Simulation summary

RPBE on rescaled r2SCAN geometries gives a single Br atom inserted into amorphous Ta$_{36}$Si$_{14}$N$_{50}$ (in one cell, at the most stable site, with nearby atoms Ta 2.63, Si 2.69, N 2.70, N 2.72, N 2.80, N 2.81, Ta 2.84, Ta 2.87, N 2.88, N 2.93, Ta 3.09 Å away, without zero-point energy) (remark: not checked against measurements; the glass itself settled at a site, which makes this unsure; a learned potential made the glass) a solution energy E$_{s}$ per dissolved atom at the energetically preferred site, from Br$_{2}$ gas of 1.48 eV.
r2SCAN+rVV10 predicts that the reaction O-AlMe2* + MeNH2 → O-AlMe(NHMe)* + CH4 (co-reactant's ligand exchange; following O-H* + AlMe3 → O-AlMe2* + CH4; the grafted Al is bonded to one O and one OH of the surface) on (101) surface of α-cristobalite SiO$_{2}$ with 4.9 Q³ silanols per nm² (1.63 nm² supercell) has a zero-point energy correction to the activation barrier from the adsorbed state of -0.09 eV and a vibrational zero-point contribution to the saddle-point energy relative to the reactants at infinite separation of -0.05 eV.